r2SCAN run on Sc₆In₂O(110) slab (space group Fm-3m), outermost layer half a plane of Sc, subsurface Sc₂In₂O finished: WF = 3.43 eV